First-principles data

Compound, Space group, Case, Method, Remark, Energy of substitution [eV]
Cd4 S3 Se1, "P-4m2, #115", "Bi replacing Cd (Bi_Cd) (next to 2 S and 2 Se), 1 in 16", HSE06 hybrid DFT, -, 2.79
Mo1 Se3 Te1 W1, "P-3m1, #164", "I replacing Te (I_Te), 1 in 8", r²SCAN+D3(BJ), -, 1.09
Ga3 In3 P2 Sb4, "Cm, #8", "Pb replacing In (Pb_In) (site 1 of 3), 1 in 9", r²SCAN+SOC, doubtful: it includes the strain energy of another functional's geometry, 1.03
Hf2Se3Te, Pm, "Cl substituting for Se (site 2 of 3), 1 in 12", r2SCAN meta-GGA, doubtful: it includes the strain energy of another functional's geometry, -0.33
Ge2 Si4 Sn1, "P1, #1", "Tl replacing Sn (Tl_Sn) (next to 1 Ge, 1 Si and 2 Sn), 1 in 4", DFT (PBEsol), -, 0.41
Pt-Zn-Al compound Pt5Zn2Al, "Pbam, #55", "Ag replacing Pt (Ag_Pt) (next to 1 Al, 7 Pt and 4 Zn), 1 in 20", r²SCAN+SOC, doubtful: it includes the strain energy of another functional's geometry, 0.55
molybdenum nitride MoN, "P63/mmc, #194", "Au replacing Mo (Au_Mo) (site 2 of 2), 1 in 16", optB88-vdW, doubtful: it includes the strain energy of another functional's geometry, 5.25
yttrium rhodium platinum boride YRh2PtB, "P2/m, #10", "La replacing Y (La_Y), 1 in 6", HSE06 hybrid DFT, -, 0.62
Ca5Cu2Cd, Fmmm, "La substituting for Ca (9-fold site), 1 in 20", r²SCAN+SOC, doubtful: it includes the strain energy of another functional's geometry, 0.14
strontium calcium indium nitride Sr2CaInN, "P4/mmm, #123", "Ba replacing Sr (Ba_Sr), 1 in 12", r²SCAN+SOC, doubtful: it includes the strain energy of another functional's geometry, 0.34
rubidium copper vanadium sulfide RbCu2VS4, "Ama2, #40", "Cs replacing Rb (Cs_Rb), 1 in 4", r²SCAN+SOC, -, -0.15
Ca4Sn2N, I41/amd, "C substituting for N, 1 in 4", DFT-LDA, -, 3.99